With GGA-PBEsol, we obtain for W-phase MgYZn<sub>2</sub> a ΔH<sub>f</sub> of -0.34 eV per atom.
With optB88-vdW, we obtain for Sn<sub>4</sub>N<sub>4</sub>At<sub>3</sub>Br [Fmm2] (remark: doubtful: it includes the strain energy of another functional's geometry) a ΔH<sub>f</sub> of 0.04 eV per atom.
With HSE06, we obtain for FeIn [Pm-3m] a ΔH<sub>f</sub> of 0.40 eV per atom.
Calculations on ordered Sr<sub>0.5</sub>Ca<sub>0.5</sub>O [I4<sub>1</sub>/amd] with r²SCAN yield a ΔH<sub>f</sub> of -3.10 eV per atom.
In experiments on Sc2O3 (Ia-3), the formation enthalpy is -1906.7 kJ/mol (298 K). Calculations on Sc<sub>2</sub>O<sub>3</sub> [P6<sub>3</sub>/mmc] with MACE-MPA-0 (machine-learned potential) yield a ΔH<sub>f</sub> of -3.59 eV per atom.
With HSE06, we obtain for PdGeSe<sub>4</sub> [P2/m] (remark: doubtful: it includes the strain energy of another functional's geometry) a ΔH<sub>f</sub> of -0.26 eV per atom.
Calculations on Zn<sub>3</sub>Al<sub>3</sub>SbAs<sub>2</sub>Se<sub>3</sub> [Cm] with PBEsol+D3 yield a ΔH<sub>f</sub> of -0.49 eV per atom.
Calculations on Zn<sub>6</sub>SeS<sub>5</sub> [P31m] with PET-OMat-S (machine-learned potential) yield a ΔH<sub>f</sub> of -0.80 eV per atom.
Calculations on SnPbS2 [Pm] with mBEEF (remark: doubtful: it includes the strain energy of another functional's geometry) yield a ΔH<sub>f</sub> of -0.45 eV per atom.
With PET-MAD-S 1.6 (machine-learned potential), we obtain for ScIn<sub>3</sub>GaN<sub>5</sub> [R3m] a ΔH<sub>f</sub> of -0.53 eV per atom.
With r²SCAN, we obtain for CsNS<sub>3</sub> [R3m] a ΔH<sub>f</sub> of -0.09 eV per atom.
Calculations on BeAg2GeS4 [I-4] with HSE06 (remark: doubtful: it includes the strain energy of another functional's geometry) yield a ΔH<sub>f</sub> of -0.54 eV per atom.
Calculations on Ga2Al2PBi3 [R3m] with GGA-PBEsol yield a ΔH<sub>f</sub> of 0.04 eV per atom.
With r²SCAN+D3(BJ), we obtain for Zr<sub>4</sub>N<sub>3</sub> [Cmmm] a ΔH<sub>f</sub> of -1.77 eV per atom.
With r²SCAN, we obtain for Be2CuGaTe4 [I-42m] a ΔH<sub>f</sub> of -0.39 eV per atom.
With BEEF-vdW, we obtain for VMn<sub>2</sub> [I4/mmm] a ΔH<sub>f</sub> of -0.10 eV per atom.
Calculations on CsK<sub>2</sub>Br<sub>3</sub> [P-3m1] with mBEEF yield a ΔH<sub>f</sub> of -2.07 eV per atom.
With MS0, we obtain for ordered InAs<sub>0.8</sub>Sb<sub>0.2</sub> [I-4] (remark: doubtful: it includes the strain energy of another functional's geometry) a ΔH<sub>f</sub> of -0.23 eV per atom.
With GGA-PBEsol, we obtain for AlVO<sub>4</sub> [F-43m] a ΔH<sub>f</sub> of -2.58 eV per atom.
Calculations on Mg<sub>4</sub>Cu<sub>4</sub>As<sub>3</sub>P [I4mm] with PET-OMAD-S (machine-learned potential) yield a ΔH<sub>f</sub> of -0.39 eV per atom.
Calculations on cubic Ti<sub>3</sub>Sb with r²SCAN yield a ΔH<sub>f</sub> of -0.43 eV per atom.
With vdW-DF, we obtain for ordered Cs<sub>0.5</sub>Rb<sub>1.5</sub>Te [P-4m2] a ΔH<sub>f</sub> of -1.24 eV per atom.
With GGA-PBEsol, we obtain for La<sub>2</sub>Ni<sub>2</sub>GeSi [P-6m2] a ΔH<sub>f</sub> of -0.72 eV per atom.
With PET-MAD-S 1.6 (machine-learned potential), we obtain for CuAuZnPbSe<sub>4</sub> [I-4] a ΔH<sub>f</sub> of -0.31 eV per atom.